First-principles data

When trigonal IrLiK2Br6 (P-3m1) is calculated with rSCAN (remark: doubtful: it includes the strain energy of another functional's geometry), the enthalpy of formation is -1.40 eV per atom.
When monoclinic NbTaAsP (Pc) is calculated with DFT-r2SCAN, the enthalpy of formation is -0.88 eV per atom.
We ran DFT-r2SCAN on cubic Cu4AlTa (F-43m) and found that its enthalpy of formation is 0.05 eV per atom.
When tetragonal ZnRu3 (P4/mmm) is calculated with DFT-r2SCAN, the enthalpy of formation is 0.09 eV per atom.
We ran N12 on monoclinic Ga2CuAgTe2S2 (C2) and found that its enthalpy of formation is -0.34 eV per atom.
When TbAgTe2 (P-421m) is calculated with DFT-PBEsol, the enthalpy of formation is -0.90 eV per atom.
When YGeNO2 (Imma) is calculated with BLYP (remark: doubtful: it includes the strain energy of another functional's geometry), the enthalpy of formation is -1.68 eV per atom.
When NbNi2In (Fm-3m) is calculated with AM05 (remark: doubtful: it includes the strain energy of another functional's geometry), the enthalpy of formation is -0.21 eV per atom.
We ran PET-MAD-S 1.6 (machine-learned potential) on orthorhombic B5N3Sb2 (Imm2) and found that its enthalpy of formation is 0.00 eV per atom.
When monoclinic Ag2La2Sr2Se5S (C2/m) is calculated with DFT-r2SCAN, the enthalpy of formation is -1.80 eV per atom.
We ran r²SCAN+SOC on BeZnPb2Sb3P (P1) (remark: doubtful: it includes the strain energy of another functional's geometry) and found that its enthalpy of formation is 0.01 eV per atom.
We ran PET-MAD-S 1.6 (machine-learned potential) on monoclinic Zn2Mg2STe2Se (Pm) and found that its enthalpy of formation is -1.00 eV per atom.